Simulation summary

DFT-r2SCAN run on gallium(III) arsenide (F-43m, #216), ordered substitutional alloy with C occupying 1/8 of the Ga sites, neutral Ga7CAs8 supercell, space group F-43m, (111)[11-2] shear, all other stress components relaxed finished: elastic strain energy per atom at a shear strain of 1.4% = 0.5 meV/atom, elastic strain energy per atom at a shear strain of 3.5% = 2.9 meV/atom, elastic strain energy per atom at a shear strain of 7% = 11.1 meV/atom, elastic strain energy per atom at a shear strain of 10.5% = 24.0 meV/atom, elastic strain energy per atom at a shear strain of 14% = 40.8 meV/atom, elastic strain energy per atom at a shear strain of 17.5% = 60.8 meV/atom
DFT-r2SCAN run on tungsten (Im-3m, #229), tensile axis ∥ [110], all other σ_ij = 0 (remark: past the first instability in r2SCAN) finished: stored elastic energy at 22.5% elongation = 689.6 meV/atom, stored elastic energy at 25% elongation = 811.1 meV/atom, stored elastic energy at 27.5% elongation = 933.8 meV/atom, stored elastic energy at 30% elongation = 1056.2 meV/atom, stored elastic energy at 32.5% elongation = 1177.2 meV/atom, stored elastic energy at 35% elongation = 1295.5 meV/atom